Crystal, Space group, System, Method, Remark, Surface energy [J/m²]
Sr2Au2Al, Fdd2, "(100) surface, 10.8 Å film", r2SCAN, -, 0.69
CoNiSi4, "Pmmn, no. 59", "(100) surface, 5.6 Å film", PBEsol, -, 1.85
CsNaSb, "I4/mmm, no. 139", "(100) surface, 5.5 Å film", r²SCAN+rVV10, -, 0.32
BaCu2Ga5, Immm, "(010) surface, 17.7 Å film", optPBE-vdW, doubtful: it includes the strain energy of another functional's geometry, 0.88